triclinic (C2H10N2)(C4H2O4) (P-1) by r²SCAN+rVV10 → nearest neighbours (H–N) 1.03 Å, nearest neighbours (C–H) 1.09 Å, nearest neighbours (C–O) 1.26 Å
hexagonal Sc3Ni2RuGa3 (P-62m) by r2SCAN → nearest neighbours (Ni–Ga) 2.56 Å, nearest neighbours (Ru–Ga) 2.59 Å, nearest neighbours (Sc–Ni) 2.73 Å
CoIrPd (Pmmn) by r2SCAN → nearest neighbours (Co–Ir) 2.61 Å, nearest neighbours (Co–Pd) 2.66 Å
monoclinic Ba2Ce3O8 (C2/m) by r2SCAN → nearest neighbours (Ce–O) 2.21 Å, nearest neighbours (Ba–O) 2.65 Å